Computed values

an Y₂ZrZn₃(101̄0) slab (space group P3̄m1, #164) (d_slab = 8.4 Å) was studied in DFT-r2SCAN, where its surface energy equals 1.3 J/m2. a Ba₂Pd₆AlSb(112̄0) slab (space group R3̄m, #166) (d_slab = 6.8 Å) was studied in HISS (remark: doubtful: it includes the strain energy of another functional's geometry), where its surface energy equals 0.8 J/m2. Within r²SCAN+D3(BJ), a Ca₂MgO₃(100) slab (space group Immm, #71) (d_slab = 9.7 Å) is found to have a surface energy of 2.0 J/m2. Within DFT-r2SCAN, a Ti₅VGa₆(001) slab (space group Immm, #71) (d_slab = 17.5 Å) is found to have a surface energy of 1.5 J/m2.